First-principles data

r2SCAN+rVV10 gives an uncharged 180° domain wall in an SnS-type monolayer of Sn2STe (Sn and S above, Sn and Te below) (wall seeded between two rows, two walls per 10 cells) (remark: not checked against measurements; the wall may be at a saddle, and functionals differ widely) a domain wall energy (negative if stripe domains are favored) of 53.80 meV/Å, a DW thickness via the steepest gradient between neighboring rows of 4.4 angstrom and a max. polar off-centering between DWs divided by the monodomain value of 0.99.